Calculated properties

At the r2SCAN molecular dynamics level, the recoil ejection of F from the surface of initially bare Si(100), with buckled dimers (p(2×2)), then modified (added F: 3.4 per nm²) (kick along the outward normal to the F atom, which has 1 F-Si bond to the surface and is outermost, 1.18 nm² cell at 0 K, one trajectory after a recoil of 6.846 eV) shows a magnetic moment within the F's atomic spheres (at 6.76 fs) of 0.00 μB, a magnetic moment within the F's atomic spheres (at 14.9 fs) of 0.00 μB, a magnetic moment within the F's atomic spheres (at 25.24 fs) of 0.32 μB, a magnetic moment within the F's atomic spheres (at 36.06 fs) of 0.46 μB and a magnetic moment within the F's atomic spheres (at 51.62 fs) of 0.52 μB. At the RPBE//r2SCAN+rVV10 level, the reaction O-H* + HfCl4 → O-HfCl3* + HCl (first ligand exchange) on hydroxylated rutile SnO2(110), with 4.7 terminal OH and 4.7 bridging OH per nm² (1.29 nm² cell) (remark: not checked against measurements; sensitive to the slab's thickness) shows a reaction energy (from the separated reactants to the separated products) of 0.20 eV, a reaction energy (from the separated reactants to the adsorbed products, before desorption) of 0.34 eV and a desorption energy of the gaseous product of -0.15 eV.